Computed values

| compound | system | functional | remark | Fermi-level-independent charge state within the band gap of Ge [e] |
|---|---|---|---|---|
| Ge dangling bond (backed by three O) after F addition, near the GeO₂/Ge(110) interface | at a depth of 2.0 Å in amorphous GeO₂ from interface 2 | HISS | one site in one model; shallow levels aren't counted; a lower structure may be missing | 0.00 |